Computed values

Task: estimate the r2SCAN+rVV10 result for C18H10Br2Cl4N2 in P21/c.
Answer: absolute value of eQV_zz/h at the bromine nucleus 536 MHz and highest nuclear quadrupole resonance frequency of bromine 269 MHz

Q: What does r²SCAN give for Co9Ta2Zr in #166?
A: The absolute value of eQV_zz/h at the tantalum nucleus is 1085 MHz and the highest nuclear quadrupole resonance frequency of tantalum is 232 MHz.

Task: estimate the r²SCAN result for BaGaF5 in P212121.
Answer: absolute value of eQV_zz/h at the gallium nucleus 18.1 MHz and highest nuclear quadrupole resonance frequency of gallium 9.10 MHz

Task: estimate the r2SCAN+U result for CoTlLi2O4 in #121.
Answer: absolute value of eQV_zz/h at the oxygen nucleus 4.49 MHz and highest nuclear quadrupole resonance frequency of oxygen 1.27 MHz

Task: estimate the r2SCAN+rVV10 result for Ba2MgCu2 in R-3m.
Answer: absolute value of eQV_zz/h at the magnesium nucleus 11.9 MHz, highest nuclear quadrupole resonance frequency of magnesium 3.56 MHz, EFG tensor eigenvalue V_zz for Cu 5.27 ×10²¹ V/m², Cu quadrupolar asymmetry parameter η_Q 0.00, absolute value of eQV_zz/h at the copper nucleus 28.0 MHz and highest nuclear quadrupole resonance frequency of copper 14.0 MHz

Task: estimate the r2SCAN+rVV10 result for NaEu(C2O4)(SO3)·3H2O in #2.
Answer: absolute value of eQV_zz/h at the sulfur nucleus 34.3 MHz and highest nuclear quadrupole resonance frequency of sulfur 17.1 MHz

Task: estimate the r2SCAN+U result for V2Mn3Ca2Ba7O20 in #166.
Answer: absolute value of eQV_zz/h at the vanadium nucleus 2.09 MHz and highest nuclear quadrupole resonance frequency of vanadium 0.448 MHz

Q: What does r²SCAN give for La2MgPd4Si3 in P-4m2?
A: The absolute value of eQV_zz/h at the magnesium nucleus is 6.50 MHz and the highest nuclear quadrupole resonance frequency of magnesium is 1.95 MHz.